Formula & Symmetry & System & Theory & Remark & Static relative permittivity \\
\hline
double perovskite Ba$_{2}$ZnMoO$_{6}$ & - & - & PBE & - & 48.8 \\
HfS$_{3}$ & #11 & +4.5% biaxial (001) strain at constant perpendicular cell length & PBE+D3(BJ) & doubtful & 11.0 \\
Cs$_{2}$ClBr & #123 & - & PBE & - & 10.2 \\
CdMgSSe & #25 & - & PBEsol & - & 8.4 \\